formula & space group & system & functional & remark & result \\
\hline
α-cristobalite SiO$_{2}$(101) slab bearing 4.9 single silanols (≡Si-OH) per square nanometer of surface & - & band of the Hf-N stretch of N bonded to two C and Hf (mixed with the skeletal bend at N bonded to two C and Hf; the lower in wavenumber of 2 such; one mode per cell) at the reacting site before the step O-Hf(C5H5)(NMe2)2* → O-HfH(C5H5)(NMe2)* + MeN=CH2 (earlier: HfCp(NMe2)3 binds at O-H and loses NMe2 as HNMe2), 1.6 nm² cell & DFT-PBEsol & such values missed their lab check in r2SCAN+rVV10 & harmonic wavenumber 462 cm-1 \\
(10$\bar{1}$0) surface of GaN with one NH$_{2}$ group bonded to each outermost gallium and one hydrogen atom to each outermost nitrogen & - & band of the symmetric N-H stretch of weakly hydrogen-bonded NH2 bonded to Ga (one mode per cell) at the reacting site after the step N-H* + HfCl4 → N-HfCl3* + HCl, 1.0 nm² cell & DFT-PBEsol & the product may have lower forms & harmonic wavenumber 3345 cm-1 \\
ZB gallium(III) arsenide & - & ($\mathrm{As_{Ga}}$ + $\mathrm{B_{Ga}}$) complex, charge +1, Cs symmetry, local vibrational mode: the highest of 3 & HSE06 at r2SCAN's lattice & - & harmonic wavenumber (64-site cell, one k-point) 543 cm-1 \\
zinc-blende ZnSe & - & ($\mathrm{V_{Zn}}$ + $\mathrm{H_{i}}$) complex, charge -1, C3v symmetry, local vibrational mode: the highest of 2, mainly a stretch of Se-H & HSE06 at r2SCAN's lattice & - & harmonic wavenumber (64-site cell, one k-point) 2293 cm-1 \\
otherwise H-passivated (110) surface of Si & - & band of the Si-H stretch of SiH bonded to three Si (2 modes per cell) beside the reacting site before the step PH3(g) → PH2* + H* (at two bonded surface atoms (bare Ge and bare Ge)), 1.3 nm² cell & rev-vdW-DF2 & - & harmonic wavenumber (intensity-weighted mean) 2064 cm-1 \\
alpha-aluminium oxide & R$\bar{3}$c, #167 & ($\mathrm{O_{i}}$ + $\mathrm{O_{i}}$) complex, charge +2, C1 symmetry, local vibrational mode: the highest of 2, mainly a stretch of O-O & RPBE at r2SCAN's lattice & its lab check passed, but had no case like this & harmonic wavenumber 1079 cm-1 \\
bare W(110) & - & band of the C-O stretch of O bonded to C and two W (one mode per cell) at the reacting site after the step Ru(dmbd)(CO)3 → Ru(dmbd)(CO)2* + CO* (dmbd = 2,3-dimethylbutadiene), 1.1 nm² cell & r2SCAN+rVV10 & such values missed their lab check in r2SCAN+rVV10; the product may have lower forms & harmonic wavenumber 1090 cm-1; harmonic wavenumber with D in place of H 1089 cm-1 \\
uncovered (111) face of iridium & - & band of the Ir-H stretch of IrH bonded to 9 Ir and Si (one mode per cell) at the reacting site after the step SiH3* → SiH2* + H* (earlier: SiH4 dissociates at its bond to H), 1.0 nm² cell & rev-vdW-DF2 & such values missed their lab check in r2SCAN+rVV10; one H had left the Si atom beforehand, which the equation doesn't show; the product may have lower forms & harmonic wavenumber 2081 cm-1 \\
zinc-blende indium(III) phosphide & F$\bar{4}$3m, #216 & ($\mathrm{Be_{In}}$ + $\mathrm{Se_{P}}$) complex, charge 0, C3v symmetry, local vibrational mode: the highest of 4, 2-fold degenerate & PBEsol at r2SCAN's lattice & - & harmonic wavenumber (64-site cell, one k-point) 487 cm-1 \\
zinc-blende cadmium(II) telluride & - & ($\mathrm{As_{Te}}$ + $\mathrm{P_{Te}}$) complex, charge +2, C1 symmetry, local vibrational mode: the 2nd highest of 5 found about its light atoms, mainly a stretch of Cd-P & PBEsol at r2SCAN's lattice & the defect has a further local mode, which wasn't calculated & harmonic wavenumber (64-site cell, one k-point) 310 cm-1 \\
β-Si$_{3}$N$_{4}$(10$\bar{1}$0) with NH$_{2}$ and NH coverages of 4.5 and 4.5 nm⁻² & - & band of the free N-H stretch of hydrogen-bonded NH2 bonded to Hf and Si (one mode per cell) at the reacting site after the step N-H* + HfCl4 → N-HfCl3* + HCl, 1.3 nm² cell & DFT-PBEsol & such values missed their lab check in r2SCAN+rVV10; the product may have lower forms & harmonic wavenumber 3391 cm-1 \\
hydroxylated monoclinic ZrO2(-111), with 4.5 bridging OH per nm² & - & band of the O-H stretch of weakly hydrogen-bonded OH bonded to Zr (one mode per cell) at the reacting site after the step O-HfCl3* + H2O → O-HfCl2(OH)* + HCl (earlier: HfCl4 binds at O-H and loses Cl as HCl), 1.3 nm² cell & DFT-PBEsol & such values missed their lab check in r2SCAN+rVV10; the product may have lower forms & harmonic wavenumber 3626 cm-1 \\